- SrHfSb₆ [Cm, no. 8], under 1.5 GPa pressure: GGA-PBE lattice constant a 9.299 Å, lattice constant b 8.488 Å, lattice constant c 5.923 Å, density 7.395 g/cm³, mean distance to the nearest neighbour 2.982 Å, shortest distance from Hf to its first shell of neighbours 2.961 Å
- SnGe [R3̄m, no. 166], (0001)-plane biaxial strain: +3%, cell clamped out of plane: revTPSS density of states within about 0.2 eV of the Fermi level 0.193 states/eV per atom, mean Fermi velocity 5.061 10⁵ m/s, energy relative to the unstrained cell 16.52 meV/atom, mean in-plane stress, positive in tension 2.814 GPa
- hexagonal GaTe [P6₃/mmc, no. 194]: optB86b-vdW density of states within about 0.2 eV of the Fermi level 0.018 states/eV per atom
- Ti₂Si₂N₄SO [Cm, no. 8], (001)-plane biaxial strain: -1.5%, cell clamped out of plane: GGA-PBE mean distance to the nearest neighbour 1.787 Å, shortest distance from Ti to its first shell of neighbours 1.859 Å, longest distance from Ti to its first shell of neighbours 2.256 Å